Calculations on H in an interstitial position (H_i) in Fe4Co5 intermetallic [I4/mmm, tetragonal] with DFT (r2SCAN) yield a H–host binding energy for a single guest atom of -0.62 eV and a partial atomic volume of a single added H atom of 2.7 Å³. With hybrid DFT (HSE06), we obtain for Tl2Pb2O3 (thallium lead oxide) [R-3m, rhombohedral] a calculated band gap E_g of 0.43 eV. Calculations on ZrSnGe (zirconium tin germanide) [Cmcm, orthorhombic] with DFT (r2SCAN) yield a compression modulus of 104 GPa. Calculations on silicon disulfide (SiS2) [P42/nmc, tetragonal] with DFT-PBEsol yield a compression modulus of 25 GPa.